Calculated properties

A neutral missing O atom (V_O) in C4CaO4 (I4_1/amd) (36-atom cell) was studied in HSE, where its avg. 1NN radial relaxation around the defect (+ outward, − inward) equals -0.580 angstrom and its maximum host-atom displacement equals 0.971 angstrom.
A neutral missing Fe atom (V_Fe) (13-fold site) in rhombohedral Fe17Y2 (38-atom cell, Y-rich) was studied in GGA-PBEsol, where its formation energy E_f equals 1.98 eV.
A freestanding sheet of Bi3InSb2Te9 (Cm) (1 layer) was studied in HSE06+D3(BJ) (remark: doubtful), where its ionization energy equals 5.48 eV.
Bi at the Sn position (Bi_Sn) (site 1 of 2) in AsS2Sn6Te3 (C2/m) (1 in 18) was studied in HSE, where its electronic density of states near the Fermi level (within about 0.4 eV) equals 0.219 states/eV per atom.
Neutral Na on the K site (Na_K) in C14 Laves phase KNa2 (36-atom cell) was studied in r²SCAN, where its electronic density of states near the Fermi level (within about 0.4 eV) equals 0.549 states/eV per atom.
AuMg2Y (001) (Cmcm) (12.0 Å film) was studied in GGA-PBEsol, where its electronic density of states near the Fermi level (within about 0.2 eV) equals 0.693 states/eV per atom.
Within GGA-PBEsol, Nb at the Zr position (Nb_Zr) (14-fold site) in MgNZr6 (P-1) (1 in 18) is found to have an electronic density of states near the Fermi level (within about 0.4 eV) of 0.974 states/eV per atom.
orthorhombic AgCl2Cs (001) (8.3 Å film) was studied in r²SCAN, where its electron affinity equals 2.35 eV.
Within PBE0, ordered In0.75Al0.25Se0.75S0.25 (P1) is found to have a theoretical bandgap energy of 2.40 eV.
Within GGA-PBEsol, As2BiSbSr4Zn2 (Cm) is found to have an incompressibility of 37 GPa.
Within HSE, B2Nb5P (I4/mcm) is found to have an electronic density of states near the Fermi level (within about 0.4 eV) of 0.203 states/eV per atom, a modulus of rigidity (Hill average) of 181.8 GPa, a Hill Young's modulus E_H of 439.7 GPa, an elastic stiffness constant C11 of 508.1 GPa, an elastic stiffness constant C12 of 119.6 GPa and an elastic stiffness constant C13 of 139.4 GPa.
Within HSE12s, ordered InAs0.2Sb0.8 (11-20) (R-3m) (8.4 Å film) is found to have a theoretical bandgap energy of 0.00 eV.